crystal & symmetry & system & theory & remark & result \\
\hline
La$_{3}$AcAl$_{4}$O$_{12}$ & I4/mmm & - & DFT-HSE06 & - & energy of formation -3.43 eV per atom \\
GaTi$_{4}$N$_{3}$(10$\bar{1}$2) surface & P6$_{3}$/mmc & - & DFT-r2SCAN & - & surface energy 2.10 J/m² \\
CaZn$_{2}$CoTe$_{4}$ & R$\bar{3}$m & - & DFT-r2SCAN & - & energy of formation -0.56 eV per atom \\
Cu$_{2}$ZnSiSeS$_{3}$ & Cm & - & AFQMC on the volume (with the RPA's size correction) & - & bulk modulus by AFQMC 80 GPa; volume by AFQMC 18.71 Å³ per atom; correction by AFQMC to the volume 0.4 % \\
MnFe6In4AlO18 & Amm2 & - & r2SCAN+U+rVV10 & - & net moment per magnetic atom with spins free to turn 0.00 μB \\
MnCoAs & P-62m & - & DFT-r2SCAN & - & bulk modulus 135 GPa \\
InWN$_{3}$ & I2$_{1}$2$_{1}$2$_{1}$ & - & DFT-r2SCAN & - & computed band gap 1.09 eV \\
GdLuY$_{2}$RuBr$_{5}$ & P4$_{2}$/nnm & - & DFT-r2SCAN & the magnetic order is undecided & largest atomic moment 7.02 μB; magnetisation 0.00 T; lead of parallel spins over the best other order -2 meV per magnetic atom \\
PdSc$_{2}$O$_{4}$ & P2$_{1}$/c & - & DFT-r2SCAN & - & density 5.26 g/cm³; energy above competing phases 60 meV/atom; cohesive energy 6.22 eV/atom \\
Au$_{2}$TaF$_{3}$ & P2$_{1}$/m & - & DFT-r2SCAN & - & volume 17.2 Å³ per atom \\
FeIn$_{2}$Si & Cmcm & - & DFT-r2SCAN & - & energy of formation 0.15 eV per atom \\
YNi2Au3 & Imm2 & - & DFT-r2SCAN & - & volume 16.5 Å³ per atom \\
LaRuF$_{7}$ & P2$_{1}$/c & ISPIN = 1 & r2SCAN+rVV10 & - & energy of formation -3.01 eV per atom \\
Ti$_{7}$Mn$_{8}$Sn$_{5}$(001) surface & P4/m & - & DFT-r2SCAN & - & surface energy 1.40 J/m² \\
CuO & C2/c & - & DFT-HSE06 & - & computed band gap 3.25 eV \\
FeNi$_{2}$Ge$_{3}$(121) surface & Pnma & - & DFT-PBEsol & - & surface energy 1.74 J/m² \\
TcFe2Co & Cmcm & - & DFT-PBEsol & - & shear modulus 185 GPa; Young's modulus 465 GPa \\
VCr3Al2 & P-3m1 & - & DFT-r2SCAN & - & largest atomic moment 2.77 μB; magnetisation 0.90 T; size of the spin polarisation at Fermi level 23 % \\
Ti$_{2}$Ni$_{3}$As$_{4}$ & P3m1 & - & r2SCAN+rVV10 & - & net moment 0.00 μB per atom \\
MnFeZr$_{2}$O$_{5}$N & P31m & - & r2SCAN+U & - & largest atomic moment 4.05 μB; magnetisation 0.00 T; lead of parallel spins over the best other order -187 meV per magnetic atom \\
(NO$_{2}$)Zr$_{6}$(SO$_{4}$)$_{5}$F$_{15}$ & P1 & - & DFT-r2SCAN & - & net moment 0.00 μB per atom \\
CdTeO2F2 & I41md & (332) surface & DFT-r2SCAN & - & surface energy 0.41 J/m² \\
Ir$_{2}$OsO$_{6}$ & Pnnm & - & DFT-r2SCAN & - & volume 10.6 Å³ per atom \\
PbFe$_{2}$O$_{4}$ & P2$_{1}$ & - & DFT-HSE06 & - & computed least direct gap 3.95 eV; density 5.78 g/cm³; energy above competing phases 9 meV/atom \\